Computed values

Formula  Symmetry  System  Method  Remark  Result
germanium diiodide  P63mc  Ga_Ge, on 1 of 8 sublattice sites  rVV10  doubtful: the moment doesn't fit the electron count, so bands are partly filled on this k-mesh  total magnetization of the cell 0.556 Bohr magnetons; maximum spin magnetic moment on a single atom 0.144 Bohr magnetons
ScBN2  C2/m  (001) facet, slab thickness = 14.6 Å  PBEsol  -  mean density of states in a window of roughly ±0.2 eV centred on E_F 0.132 states/eV per atom
Hf3Pd4 intermetallic  R-3  Nb_Hf, on 1 of 12 sublattice sites  PBEsol  -  a-axis length 12.35 Å; unit cell dimension c 5.495 Å; doped-site bond distance d_avg, averaged over the 10 nearest neighbours 2.817 Å; ΔV_atom/V_atom -0.542 %
Sc2PdGa3 intermetallic  P63/mmc  neutral H_i, relative to the pure elements, supercell of 36 atoms  HSE06  doubtful: it includes the strain energy of another functional's geometry  energy of formation 0.34 eV
Al2BAs3  Imm2  (100) facet, slab thickness = 11.2 Å  r²SCAN  -  γ_surf 0.77 J/m²
Pd4Au2Cu5 intermetallic  C2/m  (100) facet, slab thickness = 19.2 Å  PET-OMat-S (machine-learned potential)  -  γ_surf 1.51 J/m²
D0c Pt3Al  -  -  LDA  -  mean density of states in a window of roughly ±0.4 eV centred on E_F 0.505 states/eV per atom
α-strontium metasilicate  -  Cu_Si (site 2 of 2), on 1 of 6 sublattice sites  HSE06  -  a-axis length 12.54 Å; lattice parameter b 7.230 Å; unit cell dimension c 10.87 Å; doped-site bond distance d_avg, averaged over the 4 nearest neighbours 1.828 Å; ΔV_atom/V_atom 1.725 %
Fe8Al  I4/mmm  -  HSE06  -  mean density of states in a window of roughly ±0.4 eV centred on E_F 0.375 states/eV per atom; degree of spin polarisation around E_F -45.41 %; maximum spin magnetic moment on a single atom 2.985 Bohr magnetons
Hg3TeSe2  Pm  -  HSE06  doubtful: it includes the strain energy of another functional's geometry  enthalpy of mixing ΔH_mix from the R3m end members HgSe and HgTe 9.860 meV atom⁻¹
hexagonal close-packed aluminum  -  Hg_Al, on 1 of 48 sublattice sites  r²SCAN  -  mean density of states in a window of roughly ±0.4 eV centred on E_F 0.397 states/eV per atom
SnGeSeTe  R3m  -  optB88-vdW  -  calculated largest spacing between adjacent energy levels near the Fermi level 0.572 eV; calculated electronic gap between occupied and empty levels 0.572 eV
potassium cadmium arsenide (KCdAs)  P4/nmm  (100) facet, slab thickness = 9.0 Å  r²SCAN  -  electron affinity χ 2.63 eV
PbSnSSe  Pm  sheet, 2 layers  rVV10  doubtful  electron affinity χ 4.84 eV
scandium indium aluminum nitride (Sc3In2Al3N8)  P2/m  Sn_Al (site 1 of 2), on 1 of 6 sublattice sites  TASK  -  calculated largest spacing between adjacent energy levels near the Fermi level 2.517 eV; calculated electronic gap between occupied and empty levels 0.000 eV
CoPtNiAl  R3m  -  EAM (force field)  doubtful: it relaxed to a cell whose proportions differ from the given one's by over 8%  average volume per atom 13.1 Å^3/atom